Within PBEsol, In replacing Si (In_Si) in Ti₅Ge₂Si [Fmmm] (substituted fraction x = 1/4) is found to have an average DOS within approximately ±0.4 eV of the Fermi level of 1.055 states/eV per atom.

Within TM, Pd replacing Al (Pd_Al) in NiAl₂O₄ [I4₁/amd] (substituted fraction x = 1/8) is found to have an average DOS within approximately ±0.4 eV of the Fermi level of 0.193 states/eV per atom, a near-EF spin polarization of -92.86 %, a net spin magnetization integrated over the cell of 7 Bohr magnetons and a highest spin moment of any atom of 1.617 Bohr magnetons.

Within HSE06, a Sr₃Pd₂As₃(001) slab [Cmcm] (t_film = 7.9 Å) is found to have a calculated bandgap of 0.00 eV.

Within PBEsol, a Ni₃Cu(010) slab [C2/m] (t_film = 7.4 Å) is found to have an average nearest-neighbor distance of 2.374 Å, an extent of the slab's atomic coordinates along the surface normal of 6.129 Å and a minimum nearest-neighbour distance of 2.338 Å.

a Ca₃La₄(101) slab [I4/mmm] (t_film = 11.1 Å) was studied in r2SCAN+D3(BJ)+SOC, where its work function φ equals 2.84 eV.

Within PBEsol, ZrIrAl2 [Cmcm] is found to have a formation energy of -0.78 eV atom⁻¹.

Within HSEsol, a sheet of Pd2Se3 [Cmcm] (2 layers) is found to have a valence band maximum below the vacuum level of 5.54 eV.

Within r2SCAN+rVV10, a SrIr₂In₂(100) slab [P4/nmm] (t_film = 4.5 Å) is found to have a work function φ of 3.20 eV.

Within r2SCAN, Cd replacing Lu (Cd_Lu) in Lu₂C₃N₆ [R3̄c] (substituted fraction x = 1/8) is found to have a cell length a of 6.249 Å, a unit-cell edge length c of 29.59 Å, a ⟨dNN⟩ (dopant site, 6-fold coordination) of 2.361 Å and a volumetric strain based on volume per atom of -0.163 %.

Ta₃Mo₄ [R3̄m] was studied in EAM (force field), where its bulk modulus B0 equals 228 GPa.

Within r2SCAN, neutral Ga on the Pd site (Ga_Pd) (next to 2 Ga, 2 Ge and 8 Pd) in Pd₈Ga₂Ge [Immm] (33-atom host supercell, chemical potentials taken from the elemental phases) is found to have a formation enthalpy of -0.52 eV.

Within r2SCAN, NaAg₂Tl₃S₆ [C2/m] is found to have a G_Hill of 18.14 GPa, an isotropic Young's modulus in the Voigt–Reuss–Hill (VRH) scheme of 48.76 GPa, a highest Γ-point phonon frequency of the simulation cell of 251.3 cm⁻¹, an enthalpy of mixing ΔH_mix from the R3̄m end members AgTlS₂ and NaTlS₂ of 2.690 meV atom⁻¹, a Poisson's ratio (Voigt–Reuss–Hill average) of 0.344 and a polycrystalline P-wave velocity of 3.356 km/s.

Within PBEsol, GaSi₃C₃N [Pm] is found to have a bulk modulus B0 of 215 GPa.

Within r2SCAN+SOC, a BaSrPtSi(112̄0) slab [R3m] (t_film = 8.5 Å) is found to have a calculated bandgap of 0.00 eV.

Within HSE12s, a sheet of PdSnSe3 [P21/m] (1 layer) is found to have a calculated bandgap of 0.00 eV.

Within HSE06, Al substituting for Ga (12-fold site) in AgGa6 [P4/mmm] (1 in 24) is found to have an average DOS within approximately ±0.4 eV of the Fermi level of 0.323 states/eV per atom.

A two-dimensional crystal of Ca₂HgI₄ [R3̄m] (number of layers: 1) was studied in HSE06, where its valence band maximum below the vacuum level equals 6.42 eV.

Within LDA, a Sr₄Cu₂Al₃(010) slab [C2/m] (t_film = 8.0 Å) is found to have an average DOS within approximately ±0.2 eV of the Fermi level of 0.676 states/eV per atom.

Within MACE-MPA-0+D3(BJ) (machine-learned potential), N replacing P (N_P) in Cd₃PCl₃ [Pm] (substituted fraction x = 1/4) is found to have a substitution energy of 1.12 eV.

Within PBEsol, ordered Cd₀.₆Zn₀.₄S [R3m] is found to have a cell length a of 3.971 Å and a unit-cell edge length c of 49.27 Å.

Within r2SCAN+rVV10, Pb replacing vanadium (Pb_V) (site 1 of 2) in Cs₂NaVF₆ [R3̄m] (substituted fraction x = 1/4) is found to have a net spin magnetization integrated over the cell of 5 Bohr magnetons and a highest spin moment of any atom of 1.600 Bohr magnetons.

Within r2SCAN, a neutral P vacancy (next to 3 Ga and 1 In) in In2Ga3P2Sb3 [Cm] (30-atom cell) is found to have a calculated ε(lowest unoccupied) − ε(highest occupied) of 0.000 eV.

Within r2SCAN+SOC, a neutral Se vacancy (V_Se) (site 2 of 3) in HgZn₅S₃Se₃ [Pm] (24-atom host supercell, chemical potentials taken from the elemental phases) (remark: doubtful: it includes the strain energy of another functional's geometry) is found to have a formation enthalpy of 4.00 eV.

Sc₈C₂Bi₃Pb [Amm2] was studied in r2SCAN, where its formation energy equals -0.85 eV atom⁻¹.